{"compound": "Mg₂Sc₆BO", "space_group": "Fm3̄m", "method": "SevenNet-0 (machine-learned potential)", "lowest ω_opt(Γ) (< 0 if imaginary) [cm^-1]": 90.36}
{"compound": "B₃Sb₂P", "space_group": "Cmc2₁", "method": "HSE06", "remark": "doubtful: it includes the strain energy of another functional's geometry", "formation energy per atom [eV/atom]": 0.09}